{"formula": "ordered Sr0.5Ca0.5PdAl2Si", "sg": "C2", "case": "-1.2% biaxial strain in the (100) plane", "xc": "r2SCAN meta-GGA", "longest distance from Ca to its first shell of neighbours [Å]": 3.548, "strain normal to the (100) plane [%]": 1.144}
{"formula": "CaOF", "sg": "C2/m", "case": "+2.4% biaxial strain in the (001) plane", "xc": "HSE06 hybrid DFT", "longest distance from Ca to its first shell of neighbours [Å]": 2.470, "strain normal to the (001) plane [%]": -2.263}
{"formula": "Ca2GeS4", "sg": "P2_1/m", "case": "+1.2% uniaxial strain along [001]", "xc": "HSE06 hybrid DFT", "longest distance from Ca to its first shell of neighbours [Å]": 3.000, "mean transverse strain [%]": -0.316}
{"formula": "triclinic CaGe2O5", "case": "+2% biaxial strain in the (010) plane", "xc": "HSE06 hybrid DFT", "longest distance from Ca to its first shell of neighbours [Å]": 3.138, "strain normal to the (010) plane [%]": -1.065}
{"formula": "AgCu3Ni6Ca2", "sg": "Imm2", "case": "+1.5% uniaxial strain along [001]", "xc": "r2SCAN meta-GGA", "longest distance from Ca to its first shell of neighbours [Å]": 3.295, "mean transverse strain [%]": -0.406}
{"formula": "Ca2N2Br", "sg": "C2/c", "case": "+0.5% biaxial strain in the (010) plane", "xc": "r2SCAN meta-GGA", "longest distance from Ca to its first shell of neighbours [Å]": 2.722, "strain normal to the (010) plane [%]": -0.451}
{"formula": "Sn2PdCa", "sg": "Cmcm", "xc": "r2SCAN meta-GGA", "longest distance from Ca to its first shell of neighbours [Å]": 3.591}
{"formula": "YCa3", "sg": "Cmmm", "case": "at 8 GPa", "xc": "r2SCAN meta-GGA", "longest distance from Ca to its first shell of neighbours [Å]": 4.020, "change in volume [%]": -22.90}
{"formula": "Ag3Pd3CaSr2Ba3", "sg": "C2", "case": "+2% biaxial strain in the (100) plane", "xc": "r2SCAN meta-GGA", "longest distance from Ca to its first shell of neighbours [Å]": 3.662, "strain normal to the (100) plane [%]": -1.336}
{"formula": "Ca2In", "sg": "Pnma", "xc": "r2SCAN meta-GGA", "longest distance from Ca to its first shell of neighbours [Å]": 4.033}
{"formula": "Ca3ScNSb2", "sg": "Immm", "case": "+0.5% uniaxial strain along [010]", "xc": "HSE06 hybrid DFT", "longest distance from Ca to its first shell of neighbours [Å]": 2.575, "mean transverse strain [%]": -0.075}